Computed values

- gas-phase dissociative ionization e⁻ + SiMeBr → SiBr + CH3⁺ + 2 e⁻: B2GP-PLYP-D3(BJ)//ωB97X-D3(BJ) (remark: not checked against measurements) thermochemical threshold energy at 0 K 12.78 eV
- gaseous RhF(OH)⁺, triplet, cation of: fluoro(hydroxo)rhodium: B2GP-PLYP-D3(BJ)//ωB97X-D3(BJ) (remark: the singlet is spin-contaminated, so the true gap is probably about twice this) electronic energy of the singlet relative to the triplet 0.31 eV